{"formula": "glassy InGaZnO4", "case": "O atom (bonded to 1 In, 1 Ga and 1 Zn; 3.04 Å from the defect) at an O vacancy holding one H (charge -1; as H on metal; the missing O was bonded to 2 In, 1 Ga and 1 Zn; nearest metals In at 1.6 Å, In at 2.0 Å, Zn at 2.2 Å, Ga at 3.3 Å and Ga at 3.4 Å)", "xc": "HSE06 on r2SCAN geometries", "remark": "such values missed their lab check; a learned potential made the glass; metals trap two of the electrons, and in HSE06 such forms are almost never as stable as charge +1", "¹⁷O quadrupole coupling C_Q (eQV_zz/h) [MHz]": 4.31}
{"formula": "amorphous In-Ga-Zn oxide (In:Ga:Zn = 4:2:3)", "case": "O atom (bonded to 3 In and 1 Zn; 3.21 Å from the defect) at an O vacancy (charge 0; the missing O was bonded to 3 In and 1 Zn; nearest metals In at 1.8 Å, Zn at 1.8 Å, In at 2.5 Å, In at 3.1 Å and Zn at 3.6 Å)", "xc": "HSE06 on r2SCAN geometries", "remark": "such values missed their lab check; a learned potential made the glass", "¹⁷O quadrupole coupling C_Q (eQV_zz/h) [MHz]": -2.98}
{"formula": "amorphous In-Ga-Zn oxide (In:Ga:Zn = 1:3:2)", "case": "O atom (neighbours Ga at 1.83 Å (which has 4 O), Ga at 1.84 Å (4 O), Zn at 2.08 Å (5 O); 2.86 Å from the defect) at an O vacancy holding one H (charge -1; as H on metal; the missing O was bonded to 1 In and 2 Ga; nearest metals Ga at 1.8 Å, Ga at 2.0 Å, Ga at 2.8 Å, In at 3.0 Å and Zn at 3.3 Å)", "xc": "HSE06 on r2SCAN geometries", "remark": "such values missed their lab check; a learned potential made the glass; metals trap two of the electrons, and in HSE06 such forms are almost never as stable as charge +1; includes a lasting rearrangement of the glass", "¹⁷O quadrupole coupling C_Q (eQV_zz/h) [MHz]": -5.41, "EFG asymmetry parameter η": 0.56}
{"formula": "amorphous In-Ga-Zn-O (In:Ga:Zn = 2:2:1)", "case": "O atom (bonded to 2 In and 1 Ga at 1.91 to 2.10 Å), pristine, quenched model 7", "xc": "LAK on r2SCAN geometries", "remark": "such values missed their lab check; a learned potential made the glass", "¹⁷O quadrupole coupling C_Q (eQV_zz/h) [MHz]": 4.66}
{"formula": "In-Zn-O in the amorphous phase (In:Zn at. ratio 1:1)", "case": "O atom (bonded to 3 In and 1 Zn at 1.98 to 2.33 Å), pristine, quenched model 2", "xc": "r2SCAN", "remark": "such values missed their lab check; a learned potential made the glass", "¹⁷O quadrupole coupling C_Q (eQV_zz/h) [MHz]": -2.60, "EFG asymmetry parameter η": 0.87}
{"formula": "In-Zn-O in the amorphous phase (In:Zn at. ratio 5:1)", "case": "O atom (bonded to 4 In; 3.16 Å from the defect) at interstitial H (charge +1; as a hydroxyl; nearest metals In at 2.5 Å, In at 2.6 Å, In at 2.7 Å, In at 2.9 Å and In at 3.0 Å)", "xc": "r2SCAN", "remark": "such values missed their lab check; a learned potential made the glass; the sign means little, as η is near 1", "¹⁷O quadrupole coupling C_Q (eQV_zz/h) [MHz]": -3.39, "EFG asymmetry parameter η": 0.94}
{"formula": "amorphous In-Ga-Zn-O (In:Ga:Zn = 3:1:2)", "case": "O atom (bonded to 1 In, 2 Ga and 1 Zn; 2.67 Å from the defect) at an O vacancy holding two H (charge 0; as two H on metals; the missing O was bonded to 2 In and 1 Ga; nearest metals In at 1.8 Å, Ga at 2.1 Å, In at 2.4 Å, Ga at 3.1 Å and Zn at 3.4 Å)", "xc": "HSE06 on r2SCAN geometries", "remark": "such values missed their lab check; a learned potential made the glass; includes a lasting rearrangement of the glass; the sign means little, as η is near 1", "¹⁷O quadrupole coupling C_Q (eQV_zz/h) [MHz]": -2.50}
{"formula": "In-Zn-O in the amorphous phase (In:Zn at. ratio 1:2)", "case": "O atom (bonded to 3 Zn at 1.89 to 1.91 Å), pristine, quenched model 2", "xc": "r2SCAN", "remark": "such values missed their lab check; a learned potential made the glass", "¹⁷O quadrupole coupling C_Q (eQV_zz/h) [MHz]": 3.92, "EFG asymmetry parameter η": 0.38}